Mg1 S2 Se1 Zn2 (P3m1) by PW91 -> electron effective mass 0.17 electron masses
Al1 O3 Sc1 (R-3c) by AM05 -> electron effective mass 2.00 electron masses
InAlO3 (R3c) by RPBE+D3 -> electron effective mass 0.28 electron masses
HfZrO4 (I41/a) by PBE -> electron effective mass 0.86 electron masses